* amorphous In2O3, O atom (bonded to 4 In; 2.92 Å from the defect) at interstitial H (charge -1; as a hydroxyl; nearest metals In at 2.4 Å, In at 2.5 Å, In at 2.7 Å, In at 2.9 Å and In at 2.9 Å): r²SCAN (remark: such values missed their lab check; a learned potential made the glass; it may ionize in a larger cell; metals trap two of the electrons, and in HSE06 such forms are almost never as stable as charge +1; includes a lasting rearrangement of the glass) ¹⁷O quadrupolar coupling constant C_Q -1.06 MHz, electric-field-gradient (EFG) asymmetry η 0.79
* amorphous In-Ga-Zn-O (In:Ga:Zn = 10:1:1), O atom (bonded to 3 In; to 4 In without the defect; 3.25 Å from the defect) at an O vacancy holding one H (charge -1; as H on metal; the missing O was bonded to 3 In; nearest metals In at 1.8 Å, In at 2.2 Å, In at 2.2 Å, In at 2.9 Å and In at 3.6 Å): r²SCAN (remark: such values missed their lab check; a learned potential made the glass; it may ionize in a larger cell; metals trap two of the electrons, and in HSE06 such forms are almost never as stable as charge +1; the sign means little, as η is near 1) ¹⁷O quadrupolar coupling constant C_Q -2.75 MHz, electric-field-gradient (EFG) asymmetry η 0.91
* amorphous indium-zinc oxide (1:5 In:Zn), O atom (bonded to 2 In and 2 Zn; 2.98 Å from the defect) at an O vacancy holding two H (charge 0; as two H on metals; the missing O was bonded to 4 Zn; nearest metals Zn at 1.9 Å, Zn at 1.9 Å, Zn at 2.3 Å, Zn at 2.4 Å and Zn at 3.1 Å): HSE06 on r²SCAN geometries (remark: such values missed their lab check; a learned potential made the glass) ¹⁷O quadrupolar coupling constant C_Q 3.07 MHz
* amorphous In-Ga-Zn-O (In:Ga:Zn = 1:3:2), O atom (bonded to 3 Ga; 2.80 Å from the defect) at an O vacancy (charge 0; the missing O was bonded to 2 Ga and 1 Zn; nearest metals Ga at 1.7 Å, Ga at 1.7 Å, Zn at 2.8 Å, Ga at 3.2 Å and Ga at 3.3 Å): LAK on r²SCAN geometries (remark: such values missed their lab check; a learned potential made the glass) ¹⁷O quadrupolar coupling constant C_Q 5.34 MHz
* amorphous In-Ga-Zn-O (In:Ga:Zn = 5:1:6), O atom (of a hydroxyl; neighbours In at 2.09 Å (which has 6 O), Zn at 2.12 Å (4 O), In at 2.34 Å (5 O); H at 0.975 Å; 0.98 Å from the defect) at interstitial H (charge -1; as a hydroxyl; nearest metals Zn at 2.4 Å, In at 2.4 Å, Zn at 2.4 Å, In at 2.5 Å and Zn at 2.9 Å): HSE06 on r²SCAN geometries (remark: such values missed their lab check; a learned potential made the glass; the structure isn't a minimum in HSE06; it may ionize in a larger cell; metals trap two of the electrons, and in HSE06 such forms are almost never as stable as charge +1) ¹⁷O quadrupolar coupling constant C_Q -5.42 MHz, electric-field-gradient (EFG) asymmetry η 0.55
* amorphous indium-zinc oxide (2:1 In:Zn), O atom (bonded to 2 In and 2 Zn; 3.35 Å from the defect) at an O vacancy (charge +2; the missing O was bonded to 3 In and 1 Zn; nearest metals In at 2.0 Å, Zn at 2.4 Å, In at 2.5 Å, In at 2.6 Å and Zn at 3.2 Å): r²SCAN (remark: such values missed their lab check; a learned potential made the glass) ¹⁷O quadrupolar coupling constant C_Q 2.51 MHz, electric-field-gradient (EFG) asymmetry η 0.09
* amorphous In-Ga-Zn-O (In:Ga:Zn = 2:3:1), O atom (bonded to 1 In, 1 Ga and 1 Zn; to 1 In, 1 Ga and 2 Zn without the defect; 2.30 Å from the defect) at an O vacancy (charge +2; the missing O was bonded to 2 In and 1 Ga; nearest metals In at 2.1 Å, In at 2.4 Å, Ga at 2.8 Å, Ga at 3.1 Å and Zn at 3.3 Å): HSE06 on r²SCAN geometries (remark: such values missed their lab check; a learned potential made the glass; includes a lasting rearrangement of the glass) ¹⁷O quadrupolar coupling constant C_Q 4.81 MHz
* non-crystalline Ga2O3, O atom (bonded to 4 Ga; 3.47 Å from the defect) at an O vacancy holding one H (charge +1; as H on metal; the missing O was bonded to 3 Ga; nearest metals Ga at 1.9 Å, Ga at 2.2 Å, Ga at 2.6 Å, Ga at 2.7 Å and Ga at 2.9 Å): HSE06 on r²SCAN geometries (remark: such values missed their lab check; a learned potential made the glass) ¹⁷O quadrupolar coupling constant C_Q 2.51 MHz
* amorphous indium-gallium oxide (2:1 In:Ga), O atom (bonded to 4 In at 2.10 to 2.27 Å), defect-free quenched configuration #7: HSE06 on r²SCAN geometries (remark: such values missed their lab check; a learned potential made the glass) ¹⁷O quadrupolar coupling constant C_Q 1.97 MHz
* amorphous indium-zinc oxide (5:1 In:Zn), O atom (bonded to 4 In; 3.00 Å from the defect) at an O vacancy (charge 0; the missing O was bonded to 2 In and 1 Zn; nearest metals In at 1.2 Å, In at 2.1 Å, Zn at 2.2 Å, Zn at 3.1 Å and In at 3.4 Å): LAK on r²SCAN geometries (remark: such values missed their lab check; a learned potential made the glass) ¹⁷O quadrupolar coupling constant C_Q 1.88 MHz
* amorphous In-Ga-Zn oxide (In:Ga:Zn = 4:2:3), O atom (bonded to 1 In, 1 Ga and 1 Zn; 2.35 Å from the defect) at interstitial H (charge -1; as a hydroxyl; nearest metals Zn at 2.4 Å, In at 2.7 Å, In at 2.8 Å, In at 2.8 Å and Ga at 3.4 Å): LAK on r²SCAN geometries (remark: such values missed their lab check; a learned potential made the glass; it may ionize in a larger cell; metals trap two of the electrons, and in HSE06 such forms are almost never as stable as charge +1; includes a lasting rearrangement of the glass) ¹⁷O quadrupolar coupling constant C_Q 4.09 MHz
* amorphous indium-gallium oxide (1:1 In:Ga), O atom (bonded to 1 In and 2 Ga; 3.34 Å from the defect) at interstitial H (charge -1; as a hydroxyl; nearest metals Ga at 2.4 Å, In at 2.5 Å, In at 2.6 Å, Ga at 3.1 Å and In at 3.2 Å): LAK on r²SCAN geometries (remark: such values missed their lab check; a learned potential made the glass; metals trap two of the electrons, and in HSE06 such forms are almost never as stable as charge +1; includes a lasting rearrangement of the glass) ¹⁷O quadrupolar coupling constant C_Q 6.07 MHz
* amorphous In-Ga-Zn-O (In:Ga:Zn = 2:1:2), O atom (bonded to 2 In and 1 Zn; 3.13 Å from the defect) at an O vacancy (charge 0; the missing O was bonded to 2 In and 2 Ga; nearest metals In at 1.9 Å, Ga at 2.1 Å, Ga at 2.2 Å, In at 2.4 Å and Zn at 2.9 Å): HSE06 on r²SCAN geometries (remark: such values missed their lab check; a learned potential made the glass; it may ionize in a larger cell) ¹⁷O quadrupolar coupling constant C_Q -4.82 MHz
* amorphous In-Ga-Zn-O (In:Ga:Zn = 3:1:1), O atom (of a hydroxyl; neighbours Zn at 1.91 Å (which has 5 O), In at 2.15 Å (6 O), In at 2.59 Å (6 O); H at 0.999 Å; 1.0 Å from the defect) at interstitial H (charge -1; as a hydroxyl; nearest metals Zn at 2.3 Å, In at 2.4 Å, In at 2.5 Å, In at 3.0 Å and In at 3.2 Å): LAK on r²SCAN geometries (remark: such values missed their lab check; a learned potential made the glass; it may ionize in a larger cell; metals trap two of the electrons, and in HSE06 such forms are almost never as stable as charge +1; the sign means little, as η is near 1) ¹⁷O quadrupolar coupling constant C_Q -4.45 MHz, electric-field-gradient (EFG) asymmetry η 0.84
* amorphous gallium-zinc oxide (5:1 Ga:Zn), O atom (bonded to 3 Ga at 1.85 to 2.04 Å), defect-free quenched configuration #7: r²SCAN (remark: such values missed their lab check; a learned potential made the glass) ¹⁷O quadrupolar coupling constant C_Q 6.32 MHz, electric-field-gradient (EFG) asymmetry η 0.31
* amorphous In-Ga-Zn-O (In:Ga:Zn = 5:1:3), O atom (bonded to 1 In and 3 Zn; 2.06 Å from the defect) at interstitial H (charge +1; as a hydroxyl; nearest metals Zn at 2.4 Å, Zn at 2.5 Å, Zn at 2.5 Å, In at 2.6 Å and In at 2.7 Å): LAK on r²SCAN geometries (remark: such values missed their lab check; a learned potential made the glass; the structure isn't a minimum in HSE06; includes a lasting rearrangement of the glass) ¹⁷O quadrupolar coupling constant C_Q 2.45 MHz